Calculated properties

Within hybrid DFT (HSE06), SnNiPd2 (P4/mmm) is found to have a density of states within about 0.2 eV of the Fermi level of 0.298 states/eV per atom and a mean Fermi velocity of 2.892 10⁵ m/s.

Bi2TmO4Br (P4/mmm) was studied in DFT-PBEsol, where its density of states within about 0.2 eV of the Fermi level equals 0.793 states/eV per atom, its spin polarisation near the Fermi level equals -100 % and its largest spin moment on one atom equals 1.796 μB.

Within r²SCAN+rVV10, GaNi4Sc (Cmmm) is found to have a density of states within about 0.2 eV of the Fermi level of 0.583 states/eV per atom.

Within DFT-PBEsol, BiZn4CsAs2 (P4/mmm) (+1% axial strain in the [001] direction) is found to have a density of states within about 0.2 eV of the Fermi level of 0.169 states/eV per atom, an energy relative to the unstrained cell of 0.359 meV/atom and a uniaxial stress, positive in tension of 0.371 GPa.

VSi2 (Fddd) was studied in hybrid DFT (HSE06), where its density of states within about 0.2 eV of the Fermi level equals 0.270 states/eV per atom.

CoIrV (P63/mmc) (+1.5% biaxial strain parallel to (0001)) was studied in hybrid DFT (HSE06), where its density of states within about 0.2 eV of the Fermi level equals 0.438 states/eV per atom, its energy relative to the unstrained cell equals 10.86 meV/atom and its mean in-plane stress, positive in tension equals 9.679 GPa.

L12 Rh3V (-1.5% axial strain in the [111] direction) was studied in OFR2, where its density of states within about 0.2 eV of the Fermi level equals 0.569 states/eV per atom, its mean Fermi velocity equals 4.983 10⁵ m/s, its energy relative to the unstrained cell equals 5.027 meV/atom and its uniaxial stress, positive in tension equals -8.057 GPa.

ZnAgRhY (F-43m) was studied in DFT (r2SCAN), where its density of states within about 0.2 eV of the Fermi level equals 0.557 states/eV per atom and its mean Fermi velocity equals 5.723 10⁵ m/s.